Ca8ZnAl2 (space group C2/m) was studied in r²SCAN, where its atomic volume equals 32.1 A^3/atom. Within HSE06 + SOC, a GaAs/In0.3125Al0.6875As0.3125P0.6875 heterostructure, strained to GaAs (001) is found to have a conduction-band edge of In0.3125Al0.6875As0.3125P0.6875 above that of GaAs of 0.124 eV. Within r²SCAN, monoclinic Li5PtO5 (space group #12) is found to have a magnon stiffness constant D of 236 meV Å² and an exchange stiffness of 0.91 pJ/m. Within r2SCAN+rVV10 with HSE06 band edges, cubic YPt3(100)/orthorhombic PbCl2(100) (remark: this method failed a lab check: a barrier's change between two metals on one substrate) is found to have an n-type barrier height of 0.69 eV.